Simulation summary

With DFT (r2SCAN), we obtain for zircon-type PrVO4 a modulus of rigidity of 40 GPa and an elastic modulus (E) of 109 GPa.
Calculations on orthorhombic TaWB [Cmcm] with DFT (r2SCAN) yield a modulus of rigidity of 194 GPa and an elastic modulus (E) of 481 GPa.
Calculations on ABW-type RbAlSiO4 with DFT (r2SCAN) yield a modulus of rigidity of 31 GPa and an elastic modulus (E) of 76 GPa.
With DFT (r2SCAN), we obtain for tetragonal Al2SeS2 [I41md] a modulus of rigidity of 23 GPa and an elastic modulus (E) of 55 GPa.
Calculations on tetragonal AgIn2PSe2 [I-4m2] with r2SCAN+rVV10 yield a modulus of rigidity of 17 GPa and an elastic modulus (E) of 46 GPa.
With DFT (r2SCAN), we obtain for hexagonal Ti4GaC3 [P63/mmc] a modulus of rigidity of 148.9 GPa and an elastic modulus (E) of 353 GPa.
With DFT (r2SCAN), we obtain for rhombohedral Li4TaNb3O12 [R3] a modulus of rigidity of 72 GPa and an elastic modulus (E) of 181 GPa.
Calculations on Ti5Ge2C3 [R-3m] with DFT (r2SCAN) yield a modulus of rigidity of 131 GPa and an elastic modulus (E) of 317 GPa.
Calculations on 1T-SnSeS with r2SCAN+rVV10 yield a modulus of rigidity of 21 GPa and an elastic modulus (E) of 53 GPa.
With DFT (r2SCAN), we obtain for tetragonal Ag2CdSiTe4 [I-4] a modulus of rigidity of 14 GPa and an elastic modulus (E) of 39 GPa.
Calculations on monoclinic AsSe2 [C2] with DFT (r2SCAN) yield a modulus of rigidity of 6 GPa and an elastic modulus (E) of 16 GPa.
Calculations on monoclinic Er2Si4CN6 [P21/c] with DFT (r2SCAN) yield a modulus of rigidity of 111 GPa and an elastic modulus (E) of 278 GPa.